DFT results

C2H4 on clean Co(0001) (coverage 1.19 per nm², intact) was studied in r2SCAN+rVV10, where its E_def,surf equals 0.06 eV, its adsorbate contribution to the deformation energy equals 1.38 eV, its interaction energy (E_int) of the distorted fragments, adsorbate and surface equals -2.82 eV, its change in nonlocal dispersion energy on adsorption equals -0.32 eV, its adsorption-induced change in zero-point energy equals 0.00 eV and its harmonic wavenumber of the highest-frequency adsorbate mode equals 3104 cm⁻¹.
Within transition-state theory on rev-vdW-DF2//r2SCAN+rVV10, MoCl5 adsorbed on clean (010) surface of orthorhombic NiSi (Pnma, b < a and b < c) (1.13 nm² cell, gas at 10 Pa) (remark: not checked against measurements; the slab has a lower form) is found to have a log10 θ_eq of the intact molecule at 250 °C, neglecting reactions of 0.0.
a shorted MIM structure with TiN(001) plates and a (001)-oriented P4mm PbTiO3 insulator (16 cation planes thick, ending in TiO2 below and PbO above, rock-salt TiN strained to fit the film, abrupt single-domain model, polarized toward the top interface) was studied in PBEsol with a finer k-mesh on r2SCAN+rVV10 geometries (remark: the same calculation in HSE06 missed its lab check; the electrode is strained by up to 8.1%; sensitive to the k-mesh; carriers spilled into the film in r2SCAN+rVV10, so barriers and fields reflect a pinned band edge, not the interface), where its electron Schottky barrier height with polarization pointing away from the interface equals 0.02 eV, its conduction-band offset from the electrode Fermi level (P toward the interface) equals -0.23 eV, its hole injection barrier at the electrode from which the polarization points away equals 1.66 eV and its p-type SBH (polarization into the interface) equals 1.91 eV.
Within r2SCAN+rVV10 on rescaled rev-vdW-DF2 geometries, the Al-terminated NiAl(100) slab with one N atom substituted for Al in its uppermost atomic plane (N relaxes off the site) (remark: the same calculation in rev-vdW-DF2 missed its lab check on pure metals; metastable, as the impurity lies over 1 eV lower away from the site; reference state: run without spin, though it may be magnetic) is found to have an energy of segregation from the corresponding site 5.7 Å deep to this site (negative if favorable) of -2.07 eV.
the hcp Ru(0001) / I4/mmm Al4Ca(100) junction (listed from the bottom up, matched at 29:4 surface cells, strained by up to 2.2%, each crystal's close-packed rows turned from the last one's by 9°) was studied in LAK + Landauer transport (remark: the same calculation in r2SCAN missed its lab check on sharp joins of pure metals; an idealized interface), where its ASR (area-specific resistance) equals 2.78 fΩ m², its R̄ (incident from bottom Ru) equals 86.0 %, its averaged electron reflection probability from the overlying Al4Ca side equals 44.5 % and its Landauer conductance divided by cross-sectional area equals 0.2343 ×10¹⁵ S/m².
Ru(C6H6)(chd) adsorbed on Ru(0001) precovered with 7.5 NH per nm² (1.59 nm² cell, chd: 1,3-cyclohexadiene) was studied in RPBE//rev-vdW-DF2 (remark: the same calculation in rev-vdW-DF2 missed its lab check on clean surfaces), where its chemisorption or physisorption energy (negative if bound) equals 0.32 eV.
a 180° ferroelectric domain wall lying in the (10-10) plane of wurtzite GaN (the zigzag inversion boundary IDB*, at -3% biaxial strain across the polar axis) was studied in r2SCAN+rVV10 (remark: this method missed its lab check), where its expansion across the domain wall equals 4 pm.
An O atom (bonded to 2 In and 1 Ga; 2.34 Å from the defect) at interstitial H (charge -1; as H on metal; nearest metals In at 1.8 Å, Ga at 2.1 Å, In at 2.3 Å, Ga at 3.3 Å and In at 3.4 Å) in amorphous oxide of In and Ga in the atomic ratio 1:1 was studied in DFT-r2SCAN (remark: such values missed their lab check; a learned potential made the glass; usually not the lowest form at this charge), where its ¹⁷O QCC (C_Q) equals 5.42 MHz and its asymmetry parameter η of the electric field gradient tensor equals 0.69.